Simulation summary

When a C atom (in C3H7O; bonded to 3 H and C; one of 2 alike) of reacted iPrOH (split into C3H7O (on Si) and H (on O)) on dehydrated amorphous SiO2 with strained, exposed Si sites and 1.4 free OH/nm² (areal coverage of 0.69 per square nanometer) is calculated with HSE06 ΔSCF on r2SCAN+rVV10 geometries (remark: not checked against measurements; one small patch, and a learned potential made the glass; the surface is metastable, as it has a lower form; other products may be lower), the core-level C 1s binding-energy shift (relative to C bonded to 3 H and C in gaseous iPrOH, a mean over 2 such atoms) is -0.25 eV.